First-principles data

r2SCAN predicts that Na4RuIr3Ge4 (Pm) has a net magnetic moment μ of 0.00 μ_B/atom.
r2SCAN predicts that Ge2 N4 Ti1 (P21/m) has a ΔHf of -0.59 eV/atom.